Simulation summary

According to r2SCAN, Cr3Mo in Cmcm, no. 63 has a calculated density of 7.76 g/cm³, an energy above the convex hull of competing phases of 105 meV atom⁻¹, a cohesive energy of the solid of 3.92 eV per atom and a N(E_F) of 0.22 per eV per atom. At the Meep, on r2SCAN+rVV10 with the gap of HSE06 level, VSbO5 in C2/c shows a wire-grid polarizer extinction ratio at 365 nm of 0.0 dB and a transmittance of the wire-grid polariser at a wavelength of 365 nm of 96 %. According to Boltzmann equation in the hybrid HSE06+D3, VScCl6 in P-31c, no. 163 has a fractional contribution of the wave-like channel to κ_ph at T = 300 K (BTE, HSE06 force constants) of 6.97 % and a mean relative phonon linewidth at 300 K (BTE, HSE06) of 2.25 %. According to Boltzmann equation in the hybrid HSE06, V4Ni2O9 in Cc, no. 9 (temperature: 300) has a mean relative phonon linewidth at 300 K (BTE, HSE06) of 1.63 % and a fractional contribution of the wave-like channel to κ_ph at T = 300 K (BTE, HSE06 force constants) of 8.16 %. According to r2SCAN+rVV10, Zn2CuCa2P3 in P63/mmc, no. 194 has a maximum M_2 (longitudinal acoustic mode) of 5.44 10⁻¹⁵ s³/kg, a maximum Brillouin figure of merit n⁷p²/(ρv) of 510 10⁻⁹ m² s/kg, a pressure coefficient of the mean refractive index of 3.50 10⁻³ per GPa and a largest stress-optical coefficient of 16.99 per TPa. According to r2SCAN, neodymium arsenate (NdAsO4) in I41/a, no. 88 has an E_form of -2.57 eV per atom. According to r2SCAN0, Sc4Ba3O9 in R-3m, no. 166 has a computed VBM–CBM gap of 6.05 eV. According to r2SCAN, PtSmGe in Pnma, no. 62 has a mean atomic volume of 20.2 A^3/atom. At the r2SCAN level, Y3PtAg2 in P-3m1 shows a net magnetic moment μ of 0.00 Bohr magnetons per atom. At the HSE06 level, CaBi2Te4 in R-3m shows a computed lowest direct bandgap of 1.42 eV. According to r2SCAN with independent particles and HSE06's gap, α-gadolinium molybdate has a V-number of 26.3, a polarization anisotropy of the absorption onset of 0.02 eV, a high-frequency dielectric constant ε_∞ in the independent-particle approximation of 4.50, a maximum theoretical power conversion efficiency (PCE) of a solar absorber layer 30 nm thick of 0.0 % and an α(589 nm) of 0.00 per μm. At the r2SCAN+rVV10 level, MoTe2O7 in P21/c, no. 14 shows a B_0 of 38 GPa.